DFT results

Crystal  Space group  Functional  Remark  Result  experiment
HfSiC2  P3m1  PET-OMat-S+D3(BJ) (machine-learned potential)  -  C44 5.21 GPa; Voigt-Reuss-Hill Poisson ratio ν_VRH 0.397  -
Al3As2Sb  P3m1  SevenNet-l3i5 (machine-learned potential)  -  C44 24.17 GPa; Voigt-Reuss-Hill Poisson ratio ν_VRH 0.301; Vickers hardness (empirical model) 4.026 GPa; isotropic aggregate V_P 4.986 km/s; polycrystalline transverse sound velocity 2.660 km/s; Debye characteristic temperature from elastic data 299.1 K  -
SrCaNb2O6  P4/mmm  SevenNet-0 (machine-learned potential)  -  C44 38.82 GPa  -
Cd3SSeTe  P3m1  PBEsol  doubtful  C44 12.38 GPa; Voigt-Reuss-Hill Poisson ratio ν_VRH 0.386; isotropic aggregate V_P 3.466 km/s; polycrystalline transverse sound velocity 1.494 km/s; Debye characteristic temperature from elastic data 163.7 K  -
Sn5Si3  R3m  GFN1-xTB (tight binding)  -  C44 17.18 GPa  -
Sc5Y2N7  R-3m  PET-OMat-S (machine-learned potential)  -  C44 134.9 GPa; Voigt-Reuss-Hill Poisson ratio ν_VRH 0.197; isotropic aggregate V_P 8.711 km/s; polycrystalline transverse sound velocity 5.351 km/s; Debye characteristic temperature from elastic data 759.1 K  -
Cd4Mg3SeTe6  R3m  PET-MAD-S 1.6 (machine-learned potential)  -  C44 10.49 GPa  -
TaRuCoAl  P4mm  PET-OMat-S (machine-learned potential)  -  C44 85.96 GPa; Voigt-Reuss-Hill Poisson ratio ν_VRH 0.317; isotropic aggregate V_P 5.348 km/s; polycrystalline transverse sound velocity 2.766 km/s; Debye characteristic temperature from elastic data 381.8 K  -
Mo3C2Si  P63/mmc  SevenNet-l3i5 (machine-learned potential)  -  C44 77.14 GPa  -
L12 YAl3  Pm-3m  PBEsol  -  C44 67.47 GPa; Voigt-Reuss-Hill Poisson ratio ν_VRH 0.182; isotropic aggregate V_P 6.705 km/s; polycrystalline transverse sound velocity 4.181 km/s; Debye characteristic temperature from elastic data 515.9 K  -
Fe2Pt3Ni3  P-4m2  EAM (force field)  -  C44 85.78 GPa; Voigt-Reuss-Hill Poisson ratio ν_VRH 0.375; isotropic aggregate V_P 4.226 km/s; polycrystalline transverse sound velocity 1.888 km/s; Debye characteristic temperature from elastic data 275.6 K  -
hcp Ag  P63/mmc  GFN1-xTB (tight binding)  -  C44 25.14 GPa; Voigt-Reuss-Hill Poisson ratio ν_VRH 0.394; isotropic aggregate V_P 3.937 km/s; polycrystalline transverse sound velocity 1.648 km/s; Debye characteristic temperature from elastic data 208.2 K  Ag (Fm-3m): Poisson's ratio = 0.38 (298 K), longitudinal speed of sound = 3650 m/s (298 K), transverse speed of sound = 1.6 km/s (isotropic), Debye temperature = 225 K (bulk)